Computed values

r2SCAN on r2SCAN+rVV10 geometries gives a Mo atom (bonded to 6 C, and to 2 Cu of the surface) of intact adsorbed Mo(CO)6 on bare (111) face of Cu2O (adsorption density 0.81 nm⁻²) (remark: another termination may be more stable; the surface is metastable, as it has a lower form; partly dissociated, with a bond stretched by over 18%; includes a rearrangement of the slab; a bond of the surface opens; less sure, as electrons probably drifted into a level that the hole pulls down) a Bader charge of Mo (with the core hole, counting its charge) of 1.03 e and an adsorbate's gain of Bader electrons with the core hole (which overstates the charge transfer) of 0.45.
LAK on r2SCAN geometries predicts that an O atom (bonded to 3 In and 1 Ga; 3.95 Å from the defect) at an O vacancy with one H 4.0 Å away (charge -1; as H on metal; the missing O was bonded to 2 In and 2 Zn; the metals nearest to the vacant site are In at 1.3 Å, In at 1.7 Å, In at 2.8 Å, Zn at 3.8 Å and Ga at 3.8 Å) in amorphous indium gallium zinc oxide with an atomic ratio of In:Ga:Zn = 3:1:2 (remark: such values missed their lab check; a learned potential made the glass; metals trap two of the electrons, and in HSE06 such forms are almost never as stable as charge +1) has a quadrupole coupling C_Q of ¹⁷O of -2.01 MHz.